{"compound": "the gas-phase ligand exchange Ta(CH3)3Cl2 + SiH3N(CH3)2 → Ta(N(CH3)2)(CH3)2Cl2 + SiH3CH3", "method": "transition-state theory with Eckart tunneling on ωB97M-V//ωB97X-D3(BJ)", "remark": "not checked against measurements", "log10 of the reaction probability per collision (100 °C, high-pressure limit)": -20.5, "log10 of the reaction probability per collision (200 °C, high-pressure limit)": -17.9, "log10 of the reaction probability per collision (300 °C, high-pressure limit)": -16.1, "log10 of the reaction probability per collision (400 °C, high-pressure limit)": -14.8}
{"compound": "reaction Mo(CH2CHCH2)Cp(CO)2* → Mo(CH2CHCH)Cp(CO)2* + H* on Mo(110) precovered with 9.1 CO per nm²", "system": "surface cell area 1.75 nm²", "method": "harmonic transition-state theory on optB88-vdW//rev-vdW-DF2", "remark": "the same calculation in rev-vdW-DF2 missed its lab check on clean surfaces' barriers; may be too fast, as any rise to the separated fragments isn't counted", "log10 of the forward rate constant in s⁻¹ (200 °C)": 9.0, "log10 of the forward rate constant in s⁻¹ (300 °C)": 9.8, "log10 of the forward rate constant in s⁻¹ (400 °C)": 10.4}
{"compound": "GeSe2 (amorphous)", "system": "one He atom, at the bottleneck in one periodic cell, closest contact 2.81 Å between He of the gas and Se of the glass, opening centred 2.21 Å from the nearest atom of the undisturbed structure", "method": "rev-vdW-DF2 on r2SCAN+rVV10 geometries", "remark": "not checked against measurements; a learned potential made the glass", "barrier to permeation (highest point of the easiest path through the glass, relative to the free gas) [eV]": 0.35, "barrier to diffusion (highest point of the easiest path through the glass, relative to the lowest site) [eV]": 0.39}
{"compound": "2H-WSe2", "system": "missing W atom, total spin moment of 2 μB in the 0 charge state and 3 μB in the -1 charge state, with a metastable structure in the 0 charge state", "method": "HSE06 hybrid DFT", "remark": "the spin is unsure; the carrier changes its orbital on the way; such barriers missed their lab check, and real ones can be far lower", "Marcus capture barrier (electron capture at charge 0) [eV]": 2.14, "Marcus capture barrier (hole capture at charge -1) [eV]": 0.25}